Mg4In3 [P6_3/m, hexagonal], Si_In defect, 16.7% Si by DFT-LDA -> near-Fermi-level density of states (DOS, window half-width ≈ 0.4 eV) 0.429 states/eV per atom
dicobalt germanide [P4/nmm, tetragonal], B_i^{×} defect, 24-atom cell by HSE06 hybrid DFT -> near-Fermi-level density of states (DOS, window half-width ≈ 0.4 eV) 0.182 states/eV per atom, spin polarization near the Fermi level 37.58 %, net μ_spin per cell 23 μB, maximum atom-resolved spin moment 1.972 μB
Hf6CoZn2 [P-62m, hexagonal], Nb_Hf defect (13-fold site), 8.33% Nb by GGA-PBEsol -> near-Fermi-level density of states (DOS, window half-width ≈ 0.4 eV) 1.071 states/eV per atom
Ti5Se4 [I4/m, tetragonal], Bi_Ti defect (7-fold site), 6.67% Bi by r2SCAN+SOC -> near-Fermi-level density of states (DOS, window half-width ≈ 0.4 eV) 0.681 states/eV per atom
NbTi2Si3C6 [P3m1, trigonal], V_Si^{×} defect (site 2 of 3), 48-atom cell by HSE12s -> near-Fermi-level density of states (DOS, window half-width ≈ 0.4 eV) 0.083 states/eV per atom
Ta4Mo5 [I4/mmm], Zr substituting for Ta, 1 in 12 by r2SCAN meta-GGA -> near-Fermi-level density of states (DOS, window half-width ≈ 0.4 eV) 0.679 states/eV per atom
Ti6PdSn [Pm-3, cubic], V_Ti^{×} defect, 32-atom cell by HSE06 hybrid DFT -> near-Fermi-level density of states (DOS, window half-width ≈ 0.4 eV) 0.753 states/eV per atom
Co12HfTiSi8 [P-6m2, hexagonal] by r2SCAN+rVV10 -> near-Fermi-level density of states (DOS, window half-width ≈ 0.4 eV) 0.629 states/eV per atom